Computed values

## zinc-blende SiGe (F-43m), interstitial Mn, an ordered alloy, charge +1, spin 2, about C3v symmetry, nucleus: Ge with 4 Si at 2.39 to 2.40 Å, 4.9 Å from the atom with the most spin, mean of 3 alike
hybrid DFT (HSE06) results
remark: the isotropic part lacks core polarization
⁷³Ge A-tensor principal component with the smallest absolute value: -1.28 MHz
⁷³Ge hyperfine principal value A_2 (ordered by magnitude): -1.31 MHz
⁷³Ge A-tensor eigenvalue of largest magnitude: -2.06 MHz